Calculated properties

According to HSE06 hybrid DFT, UFe4Al8 in I4/mmm has a net magnetic moment μ of 0.8 μ_B/atom. According to DFT-LDA, orthorhombic MnMg3O4 in Pmmm (-1.6% biaxial strain parallel to (010)) has a net magnetic moment μ of 0.0 μ_B/atom.